{"formula": "gas-phase dissociative ionization e⁻ + Se(iPr)2 → Se(iPr)⁺ + iPr + 2 e⁻", "xc": "r2SCAN-D4//ωB97X-D3(BJ)", "remark": "not checked against measurements", "thermochemical threshold at 0 K [eV]": 10.78}
{"formula": "amorphous SiO2 with 4.1 OH per nm² plus the O-WF5* groups left by O-H* + WF6 → O-WF5* + HF", "case": "H2 adsorbed, 1.45 nm² cell, gas at 10 Pa", "xc": "transition-state theory on optB88-vdW//r2SCAN+rVV10", "remark": "not checked against measurements; one patch of a glass that a learned potential made; the reference surface relaxed to a lower form; the slab has a lower form", "log10(equilibrium coverage) of the molecularly adsorbed species at 250 °C, as a fraction of sites and with reactions neglected": -7.5}
{"formula": "molybdenum phosphide", "sg": "#187", "case": "freestanding NW (wire axis ∥ [10-10], D = 0.44 nm), 6 atoms per repeat, as Mo3P3, 300 K, current along the wire", "xc": "PBEsol on rescaled r2SCAN geometries", "remark": "not checked against measurements; partly reconstructed from the ideal cut; very sensitive to the Fermi level", "ballistic conductance for a Fermi level shift of -0.2 eV [G₀]": 0.824, "ballistic conductance for a Fermi level shift of -0.1 eV [G₀]": 0.996, "ballistic conductance for a Fermi level shift of +0.1 eV [G₀]": 2.03, "ballistic conductance for a Fermi level shift of +0.2 eV [G₀]": 2.09}
{"formula": "the gas-phase dissociative ionization e⁻ + RuCpMe(CO)2 → RuMe(CO)2 + Cp⁺ + 2 e⁻", "xc": "PBE0-D3(BJ)//ωB97X-D3(BJ)", "remark": "not checked against measurements", "thermochemical threshold at 0 K [eV]": 12.34}
{"formula": "amorphous Al2O3 with 7.2 OH per nm², carrying the product of Mo(cht)(CO)3 → Mo(cht)(CO)2* + CO", "case": "H2 adsorbed, 1.11 nm² cell", "xc": "transition-state theory on r2SCAN+rVV10", "remark": "not checked against measurements; one patch of a glass that a learned potential made; the slab has a lower form", "Arrhenius activation energy of molecular desorption at 250 °C [eV]": 0.04, "log10(A_des / s⁻¹) for molecular desorption at 250 °C": 13.3, "decadic logarithm of the molecular desorption rate constant in s⁻¹ at 150 °C": 12.8, "decadic logarithm of the molecular desorption rate constant in s⁻¹ at 250 °C": 12.9, "decadic logarithm of the molecular desorption rate constant in s⁻¹ at 350 °C": 12.9, "decadic logarithm of the molecular desorption rate constant in s⁻¹ at 450 °C": 13.0}
{"formula": "monoclinic hafnium dioxide", "sg": "#14", "case": "Hg on the Hf site, net spin 1 μB at charge -3 and 0 μB at charge -4, in a metastable form at charge -3", "xc": "r2SCAN", "remark": "one charge is never the lowest (negative U); it has rearranged away from the named sites", "configuration-coordinate difference ΔQ between the q = -3 and q = -4 equilibrium geometries [amu^½ Å]": 6.26, "largest atomic displacement between the -3 and -4 charge states [Å]": 0.39}
{"formula": "bare TiN(100)", "case": "reaction WF6 → WF5* + F* at a full inhibitor layer of bis(dimethylamino)dimethylsilane (bound by SiMe2(NMe2)2 → SiC4H12N* + C2H6N*; 1.1 per nm²), less one molecule per cell,, 1.78 nm² cell, gas at 10 Pa", "xc": "transition-state theory on optB88-vdW//r2SCAN+rVV10", "remark": "not checked against measurements; its electronic state is in doubt; with estimated vibrations", "Arrhenius activation energy E_a with the adsorbed state as initial state, T = 400 °C [eV]": 0.61, "log k (base 10, k in s⁻¹) for the surface reaction from the adsorbed state at 400 °C": 8.7, "lg(k_rev/s⁻¹), T = 400 °C": 0.7, "log10 γ (γ = reaction probability per collision) at 400 °C": 0.0}
{"formula": "polar orthorhombic Hf0.5Zr0.5O2 (space group 29) with a cation-site Si fraction of 3.12%", "case": "stress-free, one quasi-random Zr16Hf15SiO64 cell, single domain, axis 1 the long one and 3 along the polarization as counted from fluorite", "xc": "LDA", "remark": "not checked against measurements", "C44 [GPa]": 89, "C55 [GPa]": 95, "C66 [GPa]": 131}